DFT results

Calculations on the Ge_W defect 2.2 Å below the W(110) surface with rev-vdW-DF2 yield a perpendicular height of germanium measured from the outermost atoms of the clean surface of -2.18 Å, a shift of Ge from its lattice site of 0.01 Å, a minimum Ge–W interatomic distance of 2.72 Å, a partial charge on Ge from Bader analysis of -0.28 e and a maximum displacement of the host atoms of 0.06 Å.

With transition-state theory on r2SCAN+rVV10, we obtain for tetrakis(dimethylamido)hafnium adsorbed on a full inhibitor layer of 1,2,4-triazole (bound by triazole + NH2* → C2H2N3* + NH3; 3.4 per nm²), less one molecule per cell, on amorphous Si₃N₄ film surface with NH₂ and NH site densities of 4.3 and 4.3 nm⁻², respectively (supercell area 1.16 nm², p_gas = 10 Pa) (remark: not checked against measurements; one patch of a glass that a learned potential made; the slab has a lower form; with estimated vibrations) a log₁₀ of the equilibrium fractional surface coverage of the undissociated molecule at 250 °C, reactions excluded of -5.9.

Calculations on a C atom (bonded to 3 H and Si; one of 3 alike) of intact adsorbed SiMe3Cl on adsorbate-free Co(0001) (1.19 nm⁻² coverage) with RPBE ΔSCF on r2SCAN+rVV10 geometries (remark: its lab check passed, but had no case like this; at best metastable, as a reacted form is lower; the hole is probably overscreened in this small cell) yield a binding energy of the C 1s photoemission line (zero at the Fermi level, calibrated using one measured line) of 284.43 eV.

Calculations on the gas-phase dissociation SiF3(Me-amd) → SiF2(Me-amd) + F (Me-amd: N,N'-dimethylacetamidinato) with r2SCAN-D4//ωB97X-D3(BJ) (remark: not checked against measurements) yield a BDE at 0 K of 6.74 eV.

Calculations on strontium-doped ZrO₂, monoclinic P21/c polymorph, 6.25% cation-site substitution, 3.12% of O sites vacant as compensation (in-plane lattice fixed to the polar phase's (001) plane at +2% biaxial strain, most stable orientation of this phase, one Zr₃₀Sr₂O₆₂ special quasirandom structure) with r2SCAN+rVV10 (remark: the monoclinic phase is strongly distorted) yield a mean Z* of Sr of 2.66 e, a mean Z* of Zr of 5.24 e and a mean Z* of O of -2.62 e.

With CCSD(T)//ωB97X-D3(BJ), we obtain for gaseous AsBr3 (name: arsenic tribromide) a VIE of 10.06 eV.

Calculations on aqueous-phase Si-N cleavage by HF + AcOH in Si(NH₂)₃-NHSiH₃ (SiN cluster model) (associative mechanism, 3 additional explicit waters, preformed etchant complex at 1 mol/L) with ωB97M-V/C-PCM//B3LYP-D4 (remark: this method missed its lab check; the change with temperature is unreliable; probably overstates the barrier, as another protonated group would leave first; ωB97M-V's Si-N barriers are far below those from measured etch rates) yield a log10 of the Eyring rate constant per bond (s⁻¹) at 80 °C and 1 M preassociated etchant of 8.3.

With DFT-PBEsol, we obtain for AlN [P6₃mc, no. 186] (WZ, (10-11)[-12-10] shear loading, other σij = 0) a true shear stress at a shear strain of 1.4% of 1.66 GPa, a true shear stress at a shear strain of 3.5% of 4.13 GPa, a true shear stress at a shear strain of 7% of 8.06 GPa, a true shear stress at a shear strain of 10.5% of 11.6 GPa, a true shear stress at a shear strain of 14% of 14.7 GPa and a true shear stress at a shear strain of 17.5% of 17.2 GPa.